First-principles data

| formula | space group | system | theory | remark | result |
|---|---|---|---|---|---|
| cubic copper (Cu) | Fm-3m | W-Cl complex formed by replacing two Cu atoms with one W and one Cl, supercell, N_sites = 108 | r²SCAN | - | W–Cl distance in the lowest-energy configuration found 4.55 Å |
| wurtzite GaN co-doped with Zn (8.33% of cation sites) and Ti (8.33% of cation sites) | - | zero stress, single Ga40Zn4Ti4N48 SQS, lowest-energy unconstrained switching path found, 48 f.u. reversed | LDA | not checked against measurements | activation barrier for ferroelectric switching 104.2 meV per formula unit |